Simulation summary

1. IrCo4 [C2/m]: mBEEF net magnetic moment 1.6 μB/atom
2. Ni2AsSe2, sheet: LDA density of states within about 0.2 eV of the Fermi level 0.528 states/eV per atom
3. LaPtGaN [P4/nmm]: WC density of states within about 0.4 eV of the Fermi level 0.332 states/eV per atom
4. tetragonal BaMoO4: BLYP+U (remark: doubtful) mean electron effective mass 2.69 m_e
5. InCrFCl2 [P4/mmm, No. 123]: PBEsol elastic constant C13 32.66 GPa, elastic constant C33 138.8 GPa, elastic constant C44 20.26 GPa, largest spin moment on one atom 3.429 μB, Poisson's ratio (Hill average) 0.313, longitudinal speed of sound in a polycrystal 4.431 km/s
6. GeSe2 [P4_2/nmc, No. 137]: rev-vdW-DF2 reflectance at 589 nm 33.13 %, refractive index at 589 nm 3.626, extinction coefficient at 589 nm 0.537, refractive index at 193 nm 1.665, extinction coefficient at 193 nm 1.934; vs experiment: GeSe2 (phase not stated): refractive index 3.32 (at 589 nm, greatest principal value)
7. Ag2ScAlO4 [P2/m, No. 10], (1,1) superlattice: LDA mean electron effective mass 0.53 m_e
8. CsK2Au3As2 [R-3m, No. 166]: PET-OMAD-S+D3(BJ) (machine-learned potential) elastic constant C44 14.41 GPa, highest zone-centre vibration of the computed cell 238.1 cm⁻¹, Poisson's ratio (Hill average) 0.314, longitudinal speed of sound in a polycrystal 2.643 km/s, transverse speed of sound in a polycrystal 1.376 km/s, elastic Debye temperature 155.3 K
9. ordered Na0.5Li0.5CaCl3 [R3, No. 146], (2,2) superlattice: PBEsol mean electron effective mass 0.43 m_e
10. ordered Mg0.5Cd0.5At2 [P222_1, No. 17], (2,2) superlattice: PBEsol formation energy -0.8 eV/atom
11. L10 CoNi [P4/mmm, No. 123], (1,1) superlattice: HSE06 calculated band gap 0.0 eV
12. ordered Sr0.5Ca0.5MgCu2 [P4/mmm, No. 123], (2,2) superlattice: PBEsol volume 19 Å³/atom